First-principles data

MoMn2Al (Fm-3m), -4.5% biaxial strain in the (001) plane, other dimensions held / LAK (remark: doubtful) / theoretical band gap: 0.00 eV
Sr2Ag2PAs (P-6m2), at p = 4 GPa / HSE06 hybrid DFT / theoretical band gap: 0.81 eV
HfIrAl (F-43m) / HSE06 hybrid DFT / theoretical band gap: 0.00 eV
Ta4Ti2C3 (P3m1) / DFT-LDA / theoretical band gap: 0.00 eV
ScZrZn6 (P-6m2), in the unit cell of YZrZn6 / HSE06 hybrid DFT / theoretical band gap: 0.00 eV
W3Te2S4 (P1) / rev-vdW-DF2 / theoretical band gap: 0.91 eV
MnCuZn6 (P4/mmm) / HISS / theoretical band gap: 0.00 eV
BaMg2Bi2 (I4/mmm) / MVS / theoretical band gap: 0.86 eV